Computed values

Within rVV10, monoclinic Sn2TeSe4S2 [C2] is found to have a formation energy of -0.24 eV/atom. orthorhombic ordered Ba0.5Sr0.5Ir2Ge2 [Cmmm] was studied in MACE-MPA-0 (machine-learned potential), where its lowest optical phonon at the zone centre (negative if imaginary) equals 70.49 cm⁻¹. orthorhombic Ni5Ge [Cmmm] was studied in PBEsol (remark: without LO-TO splitting), where its highest zone-center phonon equals 296 cm-1. tetragonal ordered Sr1.5Ca0.5Mg [P4/mmm] was studied in PET-OMAD-S (machine-learned potential), where its elastic constant C44 equals 16.43 GPa, its Poisson's ratio (Hill average) equals 0.255, its longitudinal speed of sound in a polycrystal equals 3.467 km/s, its transverse speed of sound in a polycrystal equals 1.989 km/s and its elastic Debye temperature equals 194.1 K.